We ran r²SCAN on ordered In0.5Al0.5P0.5Sb0.5 (P2_1/m) (biaxial ε∥ = -2%, (001) plane) and found that its lattice parameter a is 3.733 Å, its b is 4.871 Å, its c-axis length is 9.933 Å, its density is 5.449 g/cm3, its mean nearest-neighbour (NN) spacing is 2.595 Å and its minimum distance from Al to its nearest neighbors is 2.386 Å.